Formula & Symmetry & System & Functional & Remark & Result \\
\hline
intermetallic SrCu & Pnma & Hf_Sr (7-fold site), substituted fraction x = 1/16 & r2SCAN & - & electronic density of states near the Fermi level (within about 0.4 eV) 0.595 states/eV per atom \\
intermetallic VAu₃ & Pmmn & W_V, substituted fraction x = 1/8 & LDA & - & electronic density of states near the Fermi level (within about 0.4 eV) 0.868 states/eV per atom; electron spin polarization in an energy window around E_F 11.07 %; total magnetization of the cell 2.221 μB; maximum local spin moment 2.124 μB \\
HfTi₆SiC₄ & P-6m2 & Ag_Ti (site 2 of 3), substituted fraction x = 1/24 & PBEsol & - & electronic density of states near the Fermi level (within about 0.4 eV) 0.453 states/eV per atom \\
Y4AsP2 & P21/m & neutral P-on-As antisite, 28-atom cell & r2SCAN+SOC & - & electronic density of states near the Fermi level (within about 0.4 eV) 0.545 states/eV per atom \\
intermetallic Ru₇Ir₃ & P-6m2 & - & PBEsol & - & electronic density of states near the Fermi level (within about 0.4 eV) 0.865 states/eV per atom; Voigt–Reuss–Hill shear modulus 198.2 GPa; E_Hill 502.5 GPa; second-order elastic constant C11 653.8 GPa; second-order elastic constant C12 212.2 GPa; second-order elastic constant C13 199.4 GPa \\
intermetallic UAuCu₄ & F-43m & - & PBEsol & not the ground state & electronic density of states near the Fermi level (within about 0.4 eV) 1.435 states/eV per atom; electron spin polarization in an energy window around E_F 70.08 %; maximum local spin moment 1.316 μB \\
intermetallic PtAuGa₂ & P-3m1 & neutral Hᵢ, simulation box of 36 atoms & HISS & - & electronic density of states near the Fermi level (within about 0.4 eV) 0.281 states/eV per atom \\
Ge₄Si₁₁C & Cm & neutral V_Si (site 3 of 11), simulation box of 32 atoms & PBEsol & - & electronic density of states near the Fermi level (within about 0.4 eV) 0.167 states/eV per atom \\
ScAgZn2 & Fm-3m & neutral Sc-on-Ag antisite, 32-atom cell & AM05 & - & electronic density of states near the Fermi level (within about 0.4 eV) 0.439 states/eV per atom \\
intermetallic TiNb₂Pt & P4₂/mmc & neutral Nb_Ti, simulation box of 32 atoms & r2SCAN & doubtful: the k-mesh, or the interpolation on it, may be too coarse & electronic density of states near the Fermi level (within about 0.4 eV) 0.838 states/eV per atom \\
D0c Pt₃Al & - & Nb_Al, dopant: Nb, 25% & PBEsol & - & electronic density of states near the Fermi level (within about 0.4 eV) 0.475 states/eV per atom \\
intermetallic TaCo₆Al & P-6m2 & - & r2SCAN+rVV10 & - & electronic density of states near the Fermi level (within about 0.4 eV) 0.963 states/eV per atom; electron spin polarization in an energy window around E_F -66.97 %; maximum local spin moment 1.364 μB \\
L12 Ni3Ge & Pm-3m & Pb substituting for Ge, 1 in 8 & PBEsol & - & electronic density of states near the Fermi level (within about 0.4 eV) 0.718 states/eV per atom \\
YZr₄O₉ (yttrium zirconium oxide) & P1 & S_O (site 4 of 9), dopant: S, 5.56% & SCAN+rVV10 & doubtful: the average over energy may be far from the value at the Fermi level itself, and can even change the other way & electronic density of states near the Fermi level (within about 0.4 eV) 0.198 states/eV per atom \\
CsCl-type TiCo & - & Mo_Ti, substituted fraction x = 1/16 & r2SCAN & - & electronic density of states near the Fermi level (within about 0.4 eV) 0.603 states/eV per atom; electron spin polarization in an energy window around E_F 60.40 %; total magnetization of the cell 16.03 μB; maximum local spin moment 1.467 μB \\
CaCuO2 & P4/mmm & Fe substituting for Ca, 1 in 8 & PBEsol & - & electronic density of states near the Fermi level (within about 0.4 eV) 0.242 states/eV per atom; electron spin polarization in an energy window around E_F -11.50 %; total magnetization of the cell 4.616 μB; maximum local spin moment 3.818 μB \\